Q: What does DFT-r2SCAN give for CePt2In [P63/mmc]?
A: The Vzz(In) is 15.9 ×10²¹ V/m², the ηQ(In) is 0.00, the magnitude of the In quadrupole coupling constant is 296 MHz and the position of the highest-frequency peak in the indium NQR spectrum is 49.4 MHz.

Q: What does DFT-r2SCAN give for the Zr-Rh-In compound Zr11Rh4In9 [Cmmm, no. 65]?
A: The Vzz(Rh) is 11.6 ×10²¹ V/m² and the ηQ(Rh) is 0.20.

Task: estimate the r2SCAN+rVV10 result for C6H14Cl3N2NaO8 [P-1].
Answer: Vzz(Na) 0.93 ×10²¹ V/m², ηQ(Na) 0.13, magnitude of the Na quadrupole coupling constant 2.35 MHz and position of the highest-frequency peak in the sodium NQR spectrum 1.18 MHz

Task: estimate the DFT-r2SCAN result for Cu3Mn3S8 (copper manganese sulfide) [R-3m, no. 166].
Answer: Vzz(Mn) 1.64 ×10²¹ V/m², ηQ(Mn) 0.57, magnitude of the Mn quadrupole coupling constant 13.1 MHz and position of the highest-frequency peak in the manganese NQR spectrum 3.72 MHz

Task: estimate the DFT-r2SCAN result for Ti2ZnSb3 (titanium zinc antimonide) [P-4m2, no. 115].
Answer: Vzz(Ti) 0.39 ×10²¹ V/m², ηQ(Ti) 0.61, magnitude of the Ti quadrupole coupling constant 2.34 MHz and position of the highest-frequency peak in the titanium NQR spectrum 0.482 MHz

Task: estimate the DFT-r2SCAN result for Bi6MgNb3O18 (bismuth magnesium niobium oxide) [P1, no. 1].
Answer: Vzz(Mg) -1.00 ×10²¹ V/m², ηQ(Mg) 0.65, magnitude of the Mg quadrupole coupling constant 4.84 MHz and position of the highest-frequency peak in the magnesium NQR spectrum 1.35 MHz

Q: What does r2SCAN+U give for InPuSnCl6 [P42nm]?
A: The Vzz(In) is 1.31 ×10²¹ V/m², the ηQ(In) is 0.26, the magnitude of the In quadrupole coupling constant is 24.4 MHz, the position of the highest-frequency peak in the indium NQR spectrum is 4.05 MHz, the Vzz(Sn) is -2.07 ×10²¹ V/m² and the ηQ(Sn) is 0.58.

Task: estimate the r2SCAN+rVV10 result for KCuMnTe3 (potassium copper manganese telluride) [P21/m, no. 11].
Answer: Vzz(K) -0.72 ×10²¹ V/m², ηQ(K) 0.30, magnitude of the K quadrupole coupling constant 1.05 MHz, position of the highest-frequency peak in the potassium NQR spectrum 0.534 MHz, Vzz(Cu) 1.46 ×10²¹ V/m² and ηQ(Cu) 0.64

Q: What does DFT-r2SCAN give for AsBe2PSr [I4mm, no. 107]?
A: The Vzz(Sr) is -1.38 ×10²¹ V/m², the ηQ(Sr) is 0.00, the magnitude of the Sr quadrupole coupling constant is 10.2 MHz, the position of the highest-frequency peak in the strontium NQR spectrum is 1.69 MHz, the Vzz(Be) is -0.024 ×10²¹ V/m² and the ηQ(Be) is 0.22.

Task: estimate the DFT-r2SCAN result for Li3Ag2NpS6 (lithium silver neptunium sulfide) [C2/m, no. 12].
Answer: Vzz(Ag) 1.81 ×10²¹ V/m² and ηQ(Ag) 0.72

Task: estimate the DFT-r2SCAN result for Ca2AgGaN (calcium silver gallium nitride) [P21/m, no. 11].
Answer: Vzz(N) 3.22 ×10²¹ V/m², ηQ(N) 0.05, magnitude of the N quadrupole coupling constant 1.59 MHz and position of the highest-frequency peak in the nitrogen NQR spectrum 1.21 MHz

Q: What does DFT-r2SCAN give for F6RbSe [R-3m, no. 166]?
A: The Vzz(F) is 20.5 ×10²¹ V/m² and the ηQ(F) is 0.07.

Q: What does DFT-r2SCAN give for the Sc-Au-Ga compound ScAu8Ga2 [C2/m, no. 12]?
A: The Vzz(Sc) is -0.52 ×10²¹ V/m², the ηQ(Sc) is 0.26, the magnitude of the Sc quadrupole coupling constant is 2.74 MHz, the position of the highest-frequency peak in the scandium NQR spectrum is 0.584 MHz, the Vzz(Ga) is 5.45 ×10²¹ V/m² and the ηQ(Ga) is 0.57.

Task: estimate the r2SCAN+rVV10 result for Ba3GaBi3 [Cmce].
Answer: Vzz(Ga) -1.73 ×10²¹ V/m², ηQ(Ga) 0.66, magnitude of the Ga quadrupole coupling constant 7.15 MHz and position of the highest-frequency peak in the gallium NQR spectrum 3.82 MHz

Q: What does r2SCAN+U give for SnVO4 (tin vanadium oxide) [Cmmm, no. 65]?
A: The Vzz(Sn) is 5.61 ×10²¹ V/m², the ηQ(Sn) is 0.67, the Vzz(V) is 6.46 ×10²¹ V/m², the ηQ(V) is 0.46, the magnitude of the V quadrupole coupling constant is 8.12 MHz and the position of the highest-frequency peak in the vanadium NQR spectrum is 1.70 MHz.

Q: What does r2SCAN+U+rVV10 give for CsRb2CoCl5 (cesium rubidium cobalt chloride) [I4/mcm, no. 140]?
A: The Vzz(Cs) is -4.12 ×10²¹ V/m², the ηQ(Cs) is 0.00, the magnitude of the Cs quadrupole coupling constant is 0.341 MHz, the position of the highest-frequency peak in the cesium NQR spectrum is 0.073 MHz, the Vzz(Rb) is -3.85 ×10²¹ V/m² and the ηQ(Rb) is 0.09.

Task: estimate the DFT-r2SCAN result for RbOH·H2O [Cmc21].
Answer: Vzz(Rb) 1.73 ×10²¹ V/m², ηQ(Rb) 0.13, magnitude of the Rb quadrupole coupling constant 5.57 MHz and position of the highest-frequency peak in the rubidium NQR spectrum 2.80 MHz

Task: estimate the r2SCAN+rVV10 result for CuScTe2 (copper scandium telluride) [P2/m, no. 10].
Answer: Vzz(Cu) -0.44 ×10²¹ V/m², ηQ(Cu) 0.57, magnitude of the Cu quadrupole coupling constant 2.33 MHz and position of the highest-frequency peak in the copper NQR spectrum 1.23 MHz

Task: estimate the DFT-r2SCAN result for the Ba-Sr-In-Ga compound Ba2Sr3InGa5 [P-6m2, no. 187].
Answer: Vzz(Ba) -5.01 ×10²¹ V/m², ηQ(Ba) 0.00, magnitude of the Ba quadrupole coupling constant 28.6 MHz, position of the highest-frequency peak in the barium NQR spectrum 14.3 MHz, Vzz(In) 3.28 ×10²¹ V/m² and ηQ(In) 0.00

Task: estimate the r2SCAN+rVV10 result for BaPdCl4 (barium palladium chloride) [Pbcn, no. 60].
Answer: Vzz(Ba) -3.44 ×10²¹ V/m², ηQ(Ba) 0.89, magnitude of the Ba quadrupole coupling constant 19.6 MHz and position of the highest-frequency peak in the barium NQR spectrum 11.0 MHz

Q: What does r2SCAN+rVV10 give for the Sn-Bi compound SnBi3 [Pmm2, no. 25]?
A: The Vzz(Sn) is 4.38 ×10²¹ V/m² and the ηQ(Sn) is 0.43.

Task: estimate the r2SCAN+U result for Rb2LiVCl6 (rubidium lithium vanadium chloride) [C2/m, no. 12].
Answer: Vzz(Li) 0.014 ×10²¹ V/m², ηQ(Li) 0.03, magnitude of the Li quadrupole coupling constant 0.014 MHz and position of the highest-frequency peak in the lithium NQR spectrum 0.007 MHz

Q: What does r2SCAN+rVV10 give for EuAl2Cl8 (europium aluminum chloride) [P2/c, no. 13]?
A: The Vzz(Eu) is -2.34 ×10²¹ V/m², the ηQ(Eu) is 0.62, the magnitude of the Eu quadrupole coupling constant is 51.2 MHz, the position of the highest-frequency peak in the europium NQR spectrum is 14.4 MHz, the Vzz(Al) is -0.57 ×10²¹ V/m² and the ηQ(Al) is 0.41.

Q: What does DFT-r2SCAN give for Ti3TlN [Pm-3m]?
A: The Vzz(Ti) is -9.28 ×10²¹ V/m², the ηQ(Ti) is 0.00, the magnitude of the Ti quadrupole coupling constant is 55.4 MHz, the position of the highest-frequency peak in the titanium NQR spectrum is 11.9 MHz, the Vzz(Tl) is -0.96 ×10²¹ V/m² and the ηQ(Tl) is 0.00.